DFT results

[rev-vdW-DF2//r2SCAN+rVV10] GaN(0001), with three F for every four top Ga atoms, etch step *GaF2 + HCl(g) → *GaF2-Cl + H (on 1 N), where Cl is shared with Ga and Ga (HCl splitting its H-Cl bond), 1.05 nm² cell (remark: not checked against measurements; other bonds change too; the polar slab has an unscreened field): ΔE from the separated reactants to the product = -0.83 eV
[r2SCAN+rVV10] Al- and W-codoped o-HfO2 (Pca2₁), Al at 6.25% and W at 3.12% of the cation sublattice, zero stress, single Hf29Al2WO64 SQS, homogeneous polarization switching via the tetragonal phase (remark: this method missed its lab check; the tetragonal structure is distorted; real films switch at far lower fields): ideal coercive field from the steepest point of the switching energy profile, forward = 11.1 MV/cm, E_c (intrinsic, max. path slope, backward) = 11.7 MV/cm
[HSE06 hybrid DFT] 4H-silicon carbide, defect pair of a substitutional Cl impurity at the C site and a substitutional P impurity at the Si site, 4H polytype, charge +1, spin 1/2, on the hexagonal site of C and the hexagonal site of Si, about Cs symmetry, nucleus: Cl with 3 Si at 2.20 to 2.46 Å, part of the defect, 2.46 Å from the atom with the most spin (remark: the isotropic part lacks core polarization; in a test radical the isotropic part was over 25% off the all-electron value): a_iso(³⁵Cl) = 68.8 MHz, axial part b of the chlorine-35 hyperfine interaction (where A∥ = a + 2b) = 2.21 MHz
[ωB97X-D3(BJ)] transition state for conversion of AlCl2F and HCl into AlCl3 and HF by homogeneous vapor-phase protonolysis, along the singlet reaction coordinate: bond-forming H···F distance = 1.24 angstrom, Mayer bond order of the forming H-F bond = 0.34